## PdZr3Ni2Si3 [P3m1]
DFT-PBE results
density of states within about 0.2 eV of the Fermi level: 0.568 states/eV per atom

## Mo [Im-3m]
LAK results
density of states within about 0.2 eV of the Fermi level: 0.531 states/eV per atom
mean Fermi velocity: 8.534 10⁵ m/s

## BiVSe4 [P-6m2], +1.5% biaxial strain in the (0001) plane
DFT (LDA) results
density of states within about 0.2 eV of the Fermi level: 0.737 states/eV per atom
spin polarisation near the Fermi level: -26.16 %
largest spin moment on one atom: 0.761 μB

## MgZn3Sb2S [P4/mmm]
DFT-PBE results
density of states within about 0.2 eV of the Fermi level: 0.371 states/eV per atom

## CoVO4 [Cmmm]
DFT-PBE results
density of states within about 0.2 eV of the Fermi level: 0.519 states/eV per atom

## BaLaRu2O6 [Fm-3m]
DFT-PBEsol results
density of states within about 0.2 eV of the Fermi level: 0.639 states/eV per atom
spin polarisation near the Fermi level: -30.95 %
largest spin moment on one atom: 0.806 μB

## PtTi3SiGe3 [Pm], on the lattice of PtNi3SiGe3
DFT (LDA) results
density of states within about 0.2 eV of the Fermi level: 0.725 states/eV per atom

## Pt2CuPb [Fm-3m], on the lattice of Pt2CuHg
DFT (LDA) results
density of states within about 0.2 eV of the Fermi level: 0.485 states/eV per atom
mean Fermi velocity: 7.607 10⁵ m/s

## ReMn5Pt2 [Amm2], -1.6% uniaxial strain along [001]
DFT-PBEsol results
density of states within about 0.2 eV of the Fermi level: 0.551 states/eV per atom
energy relative to the unstrained cell: 4.269 meV/atom
uniaxial stress, positive in tension: -6.841 GPa

## TaMoS2Se2 [P-6m2]
DFT-PBE results
density of states within about 0.2 eV of the Fermi level: 0.449 states/eV per atom

## LaCeH6 [R-3m], +3% biaxial strain in the (11-20) plane
DFT-PBE results
remark: doubtful
density of states within about 0.2 eV of the Fermi level: 0.890 states/eV per atom

## TiMoN2 [P63/mmc]
DFT-PBEsol results
density of states within about 0.2 eV of the Fermi level: 0.602 states/eV per atom

## CoPt3GeSi3 [Pm]
WC results
density of states within about 0.2 eV of the Fermi level: 0.297 states/eV per atom

## Ag
DFT (LDA) results
density of states within about 0.2 eV of the Fermi level: 0.263 states/eV per atom
mean Fermi velocity: 14.18 10⁵ m/s

## CoNi3 [Cmmm], +1% biaxial strain in the (001) plane
vdW-DF-cx results
density of states within about 0.2 eV of the Fermi level: 1.394 states/eV per atom
mean Fermi velocity: 2.420 10⁵ m/s
spin polarisation near the Fermi level: -77.45 %
largest spin moment on one atom: 1.659 μB
measured: unstrained CoNi3 (Fm-3m): ordered moment 1.9 μB (for Co, neutron diffraction)

## NbCu [R-3m]
DFT-PBE results
density of states within about 0.2 eV of the Fermi level: 0.888 states/eV per atom
mean Fermi velocity: 5.255 10⁵ m/s

## AgCdInSb2 [Cmc21], +2% biaxial strain in the (001) plane
PBE+SOC results
density of states within about 0.2 eV of the Fermi level: 0.379 states/eV per atom

## Fe3Ni5 [Pmm2], -0.5% biaxial strain in the (001) plane
DFT (LDA) results
density of states within about 0.2 eV of the Fermi level: 1.025 states/eV per atom
spin polarisation near the Fermi level: -62.58 %
largest spin moment on one atom: 2.573 μB

## SnMoS4 [P2/m]
DFT-PBE results
density of states within about 0.2 eV of the Fermi level: 0.404 states/eV per atom

## BiVS4 [P2/m], +1% biaxial strain in the (100) plane
PBE+D3(BJ) results
density of states within about 0.2 eV of the Fermi level: 0.359 states/eV per atom
spin polarisation near the Fermi level: 33.90 %
energy relative to the unstrained cell: 1.572 meV/atom
mean in-plane stress, positive in tension: 1.426 GPa

## In2P3 [C2/m]
DFT-PBEsol results
density of states within about 0.2 eV of the Fermi level: 0.228 states/eV per atom

## MoP2 [C2/m]
DFT-PBE results
density of states within about 0.2 eV of the Fermi level: 0.227 states/eV per atom

## GeSnPCl [R3m]
DFT-PBE results
density of states within about 0.2 eV of the Fermi level: 0.084 states/eV per atom

## ordered NbAs0.25P0.75 [C2]
DFT-r2SCAN results
remark: doubtful
density of states within about 0.2 eV of the Fermi level: 0.107 states/eV per atom

## CaF2-type PtGa2
DFT-r2SCAN results
density of states within about 0.2 eV of the Fermi level: 0.373 states/eV per atom
mean Fermi velocity: 10.95 10⁵ m/s

## Ir2PdNiSi4 [Pm], +3% shear strain between [100] and [010]
DFT-PBE results
density of states within about 0.2 eV of the Fermi level: 0.262 states/eV per atom
energy relative to the unstrained cell: 3.385 meV/atom
shear stress: 2.529 GPa

## HMnO2 [Cmcm]
DFT-r2SCAN results
density of states within about 0.2 eV of the Fermi level: 0.308 states/eV per atom
spin polarisation near the Fermi level: 100 %
largest spin moment on one atom: 3.848 μB

## Nb2Mo3 [C2/m], +1% uniaxial strain along [100]
DFT-PBEsol results
density of states within about 0.2 eV of the Fermi level: 0.546 states/eV per atom
energy relative to the unstrained cell: 1.058 meV/atom
uniaxial stress, positive in tension: 1.947 GPa

## TiTa [P-3m1]
DFT-PBEsol results
density of states within about 0.2 eV of the Fermi level: 1.411 states/eV per atom
mean Fermi velocity: 3.023 10⁵ m/s

## HfZrWC [P-6m2], -3% uniaxial strain along [0001], other dimensions held
RPBE results
density of states within about 0.2 eV of the Fermi level: 0.857 states/eV per atom
energy relative to the unstrained cell: 13.13 meV/atom
uniaxial stress, positive in tension: -8.977 GPa

## delafossite PdCoO2 [R-3m]
DFT-PBEsol results
remark: doubtful
density of states within about 0.2 eV of the Fermi level: 0.211 states/eV per atom

## NbMoTe4, sheet
DFT-PBEsol results
density of states within about 0.2 eV of the Fermi level: 0.354 states/eV per atom